Computed values

Ge substituting for Ga at the As-terminated ErAs(001)/GaAs(001) interface (1.56 × 10¹⁴ atoms per square centimeter) was studied in HSE06 (remark: the reference site may not be converged; a lone dopant may differ; an idealized interface; the same calculation in r2SCAN failed its lab check on Si and Ge), where its E_seg (relative to bulk GaAs) equals -1.09 eV.
interfacial Cl interstitial, PtSi(110) on Si(111) (1.3 × 10¹⁴ atoms per square centimeter) was studied in r2SCAN (remark: another sort of site lies lower; a lone dopant may differ; an idealized interface; this method failed its lab check), where its E_seg (from bulk Si) equals -2.62 eV, its E_seg (relative to bulk PtSi) equals -5.04 eV, its relative solute energy in bulk PtSi (solute in bulk Si taken as zero) equals 2.43 eV and its ΔSBH for electrons (doped − undoped) equals 0.00 eV.
H as an interstitial at the interface of C54-TiSi2(311) on Si(111) (1.3×10¹⁴ per cm²) was studied in r2SCAN (remark: the contact is strongly strained; an idealized interface; this method failed its lab check), where its E_seg (from bulk Si) equals -1.42 eV, its interface segregation energy relative to bulk C54-TiSi2 equals -0.26 eV and its partition energy E_part, TiSi2 (C54) vs. silicon, positive if the dopant prefers Si equals -1.17 eV.
Within HSE06, type-A CoSi2(111)/Si(111) interface with As substituted for Si (1.95 × 10¹⁴ atoms per square centimeter) (remark: the contact is strongly strained; an idealized interface; the same calculation in r2SCAN failed its lab check) is found to have an E_seg (from bulk Si) of -0.36 eV, an E_seg (relative to bulk CoSi2) of -0.28 eV and a relative solute energy in bulk CoSi2 (solute in bulk Si taken as zero) of -0.08 eV.
Within r2SCAN, the InAs/GaSb(001) heterojunction with an interfacial N_Sb defect (0.66 × 10¹⁴ atoms per square centimeter) is found to have an E_seg (relative to bulk GaSb) of -0.38 eV and a shift in band alignment of InAs with respect to GaSb of 0.04 eV.
F as an interstitial at the interface of NiGe(101) on Ge(111) (1.79×10¹⁴ per cm²) was studied in HSE06 (remark: another sort of site lies lower; an idealized interface; the same calculation in r2SCAN failed its lab check), where its E_seg (from bulk Ge) equals -1.75 eV, its E_seg (relative to bulk NiGe) equals -2.93 eV and its relative solute energy in bulk NiGe (solute in bulk Ge taken as zero) equals 1.18 eV.
Within r2SCAN, Te dopant on the interfacial As site of the TiN(001)/In0.5Ga0.5As(001) contact (1.44 × 10¹⁴ atoms per square centimeter) (remark: the reference site may not be converged; an idealized interface; this method failed its lab check on Si and Ge) is found to have an E_seg (relative to bulk In0.5Ga0.5As) of -1.14 eV.
Within HSE06, Pd impurity at the Ti site of the TiSi(010)/Si(110) heterointerface (1.59 × 10¹⁴ atoms per square centimeter) (remark: another sort of site lies lower; a nearly equal site gives another shift; the contact is strongly strained; an idealized interface; the same calculation in r2SCAN failed its lab check) is found to have an E_seg (relative to bulk TiSi) of -0.80 eV.
Within r2SCAN, S_Ge substitutional impurity at the NiGe(001)∥Ge(001) interface (1.03 × 10¹⁴ atoms per square centimeter) (remark: the contact is strongly strained; the reference site may not be converged; an idealized interface; this method failed its lab check) is found to have an E_seg (from bulk Ge) of -2.15 eV, an E_seg (relative to bulk NiGe) of -0.90 eV and a relative solute energy in bulk NiGe (solute in bulk Ge taken as zero) of -1.26 eV.
Pd(001)/GaAs(001) interface with P on the As site (1.56 × 10¹⁴ atoms per square centimeter) was studied in HSE06 (remark: an idealized interface; the same calculation in r2SCAN failed its lab check on Si and Ge), where its E_seg (relative to bulk GaAs) equals -0.03 eV.
Within r2SCAN, As in place of Si at the interface of SiO2 on 4H-SiC(0001) (1.74×10¹⁴ per cm²) (remark: an idealized interface; this method failed its lab check) is found to have a dopant segregation energy, 4H-SiC bulk to interface of 0.02 eV.
Within HSE06, (001)-oriented IrSi contact on (111)-oriented silicon, with phosphorus substituted for silicon at the interface (1.3 × 10¹⁴ atoms per square centimeter) (remark: the contact is strongly strained; the reference site may not be converged; an idealized interface; the same calculation in r2SCAN failed its lab check) is found to have an E_seg (from bulk Si) of -0.86 eV, an E_seg (relative to bulk IrSi) of -0.65 eV and a relative solute energy in bulk IrSi (solute in bulk Si taken as zero) of -0.21 eV.
Within r2SCAN, Zr_Ni at the NiSi(001)/Si(001) interface (0.56 × 10¹⁴ atoms per square centimeter) (remark: another sort of site lies lower; the contact is strongly strained; an idealized interface; this method failed its lab check) is found to have an E_seg (relative to bulk NiSi) of -2.53 eV.
nitrogen impurity on the Si site at a graded Si(001)/SiO2 interface (1.69 × 10¹⁴ atoms per square centimeter) was studied in r2SCAN (remark: another sort of site lies lower; a nearly equal site gives another shift; an idealized interface; this method failed its lab check), where its E_seg (from bulk Si) equals -1.17 eV and its upward shift of the SiO2 band edges relative to silicon caused by the dopant equals -0.14 eV.
Within r2SCAN, (212)-oriented NiSi contact on (001)-oriented silicon, with antimony substituted for silicon at the interface (1.69 × 10¹⁴ atoms per square centimeter) (remark: the contact is strongly strained; the reference site may not be converged; a lone dopant may differ; an idealized interface; this method failed its lab check) is found to have an E_seg (from bulk Si) of -0.94 eV, an E_seg (relative to bulk NiSi) of -1.24 eV and a relative solute energy in bulk NiSi (solute in bulk Si taken as zero) of 0.30 eV.
O interstitial at the NiSi/Si interface with NiSi(001) ∥ Si(001) (1.12 × 10¹⁴ atoms per square centimeter) was studied in HSE06 (remark: another sort of site lies lower; the contact is strongly strained; an idealized interface; the same calculation in r2SCAN failed its lab check), where its E_seg (from bulk Si) equals -0.92 eV, its E_seg (relative to bulk NiSi) equals -3.09 eV and its relative solute energy in bulk NiSi (solute in bulk Si taken as zero) equals 2.17 eV.
interfacial H interstitial, TiGe2(010) on Ge(001) (1.24 × 10¹⁴ atoms per square centimeter) was studied in r2SCAN (remark: another sort of site lies lower; the contact is strongly strained; an idealized interface; this method failed its lab check), where its E_seg (from bulk Ge) equals -1.60 eV, its E_seg (relative to bulk TiGe2) equals -0.39 eV and its relative solute energy in bulk TiGe2 (solute in bulk Ge taken as zero) equals -1.21 eV.